Simulation summary

[PBEsol] Hf2O (space group P-3m1): net magnetic moment μ = 0.00 Bohr magnetons per atom